* unsupported (001) nanosheet comprising 6 cationic layers of orthorhombic Pca21-ZrO2, [001] polar axis, 1×2 in-plane supercell, 1 extra O²⁻ on the positive surface and 1 missing from the negative surface per 53 Å²: PBEsol on r²SCAN+rVV10 geometries (remark: not checked against measurements; rough, as the bare film leaves this phase) ΔE per added surface charge pair vs. the bare slab (ΔE < 0 is favorable) 1.371 eV
* unsupported (111) nanosheet comprising 8 cationic layers of orthorhombic Pca21-HfO2, polarization along c, H2O adsorbed on both sides, 4 per side per 45 Å² surface cell: r²SCAN+rVV10 (remark: this method missed its lab check; includes the effect of the field from its faces' net charge) reaction energy per H2O taken up by the bare film (negative if exothermic) -1.338 eV
* unsupported (001) nanosheet comprising 4 cationic layers of orthorhombic Pca21-Hf0.5Zr0.5O2, polarization along the c axis, alternating Hf/Zr layers, OH⁻ added to the positive side and H⁺ to the negative side, 1 of each per 26 Å² surface cell: LDA on r²SCAN+rVV10 geometries (remark: not checked against measurements; rough, as the bare film leaves this phase) H2O adsorption energy per pair of charges placed on the faces, relative to the clean slab (negative if exothermic) -1.581 eV